Within HSE06 hybrid DFT, an O vacancy near the interface of Hf0.5Zr0.5O2/SiO2 on Si(001) (0.1 Å into the amorphous SiO2 from interface 2, the first interface of SiO2 with Hf0.5Zr0.5O2, at a site bonded to 1 Hf + 1 Si + 1 Zr) (remark: one site in one model; this method missed its lab check) is found to have an isotropic Zr-91 hyperfine coupling of the atom with the most spin (charge state +1) of -304.3 MHz.
Within r2SCAN meta-GGA, Ge (space group P63/mmc, No. 194) (hexagonal-diamond structure, in tension along [0001], other stresses relaxed) is found to have a distance between the Ge-Ge neighbours that the load stretches most (at 12.5% tensile strain) of 2.737 Å, a distance between the Ge-Ge neighbours that the load stretches most (at 15% tensile strain) of 2.812 Å, a distance between the Ge-Ge neighbours that the load stretches most (at 17.5% tensile strain) of 2.889 Å, a distance between the Ge-Ge neighbours that the load stretches most (at 20% tensile strain) of 2.971 Å and a distance between the Ge-Ge neighbours that the load stretches most (at 22.5% tensile strain) of 3.071 Å.
The point defect Co_{La} in A-La2O3 (charge +2, spin 3, about Cs symmetry, nucleus: La with 7 O at 2.32 to 2.77 Å, 3.39 Å from the atom with the most spin) was studied in DD-PBE0 on HSE06 geometries (remark: a lower, rearranged state exists), where its net spin on the atom (in its Voronoi cell) equals -0.001 electrons.
Within HSE06 on r2SCAN geometries, a Ga atom (bonded to 4 O; 3.67 Å from the defect) at an O vacancy (charge 0; the missing O was bonded to 4 In; nearest metals In at 1.8 Å, In at 2.1 Å, In at 2.3 Å, In at 2.7 Å and Ga at 3.7 Å) in a-In-Ga-O (cation ratio In:Ga = 2:1) (remark: such values missed their lab check; a learned potential made the glass) is found to have a quadrupole coupling C_Q of ⁷¹Ga of 21.4 MHz.
A Zn atom (bonded to 5 O at 1.97 to 2.26 Å) in amorphous oxide with a metal composition of In:Ga:Zn = 5:1:3 (defect-free quenched configuration #6) was studied in r2SCAN with semicore states (remark: such values missed their lab check; a learned potential made the glass), where its quadrupole coupling C_Q of ⁶⁷Zn equals 22.9 MHz.
Within RPBE, Zn_3 cluster on TiN(111) with NH at 100% of the next-layer N sites (most stable configuration found, no reaction with the surface) (remark: the same calculation in r2SCAN+rVV10 missed its lab check; an idealized termination) is found to have a binding energy per atom against isolated adatoms (positive if bound) of 0.04 eV, an energy per atom relative to the bulk metal of 0.70 eV and a binding energy per atom against free atoms (positive if bound) of 0.04 eV.
Within HSE06 hybrid DFT, the point defect O_{N} in sinoite (N2OSi2) (M_tot = 0 μ_B at q = +1, M_tot = 1 μ_B at q = 0) (remark: one charge is never the lowest (negative U); such energies were too low in their lab check) is found to have a vertical photoionization energy (electron release from charge 0) of 4.93 eV and a vertical emission energy if radiative (hole capture at charge 0) of 1.66 eV.
the gas-phase dissociation CrCp(CO)(NO)⁺ → CrCp(CO) + NO⁺ was studied in ωB97M-V//ωB97X-D3(BJ) (remark: not checked against measurements; a ground state's spin is unsure; spin-contaminated), where its dissociation energy at 0 K equals 3.95 eV.
Within optB88-vdW//rev-vdW-DF2, the surface reaction MoF5_ads → MoF4_ads + F_ads on Mo(110) with 3.6 × 10¹⁴ cm⁻² of preadsorbed C2H5 (1.12 nm² of surface per periodic cell) (remark: the same calculation in rev-vdW-DF2 missed its lab check on clean surfaces' barriers; the clean surface's value is doubtful) is found to have an energy of the transition state less that on the clean surface, both relative to the gas of -0.09 eV.
He at a vacancy trap on the Al sublattice of AlNi (space group Pm-3m, No. 221) (7 Al and 7 Ni neighbouring He, after migration of one Ni from its own sublattice to that of Al) was studied in r2SCAN meta-GGA, where its Bader charge of He equals -0.14 e and its Bader volume of He equals 5.1 Å³.
Within ωB97X-D3(BJ), the transition structure for Ir(NH2)2Cl3 formation from IrCl3 and N2H4 by gas-phase oxidative addition (triplet channel) is found to have a N-N distance (breaking bond) of 1.86 Å, a N-N Mayer bond order (breaking bond) of 0.59, a Ir-N distance (shorter forming bond) of 2.01 Å, a Ir-N Mayer bond order (shorter forming bond) of 0.72, a Ir-N distance (longer forming bond) of 2.02 Å and a Ir-N Mayer bond order (longer forming bond) of 0.71.
Within r2SCAN meta-GGA, the (100) surface of Cu3Pd (space group Pm-3m) (L12 structure, 18.4 Å slab, relaxed in the 1×1 cell, cut between atomic planes 1.84 Å apart, with Cu outermost on one side and Cu and Pd on the other, on the side cut with Cu outermost, for the outermost Cu atom) is found to have an outward displacement from the bulk site of -0.03 Å, a lateral displacement from the bulk site of 0.00 Å, a Bader charge of 0.05 e and a shortest Cu-Pd distance of 2.556 Å.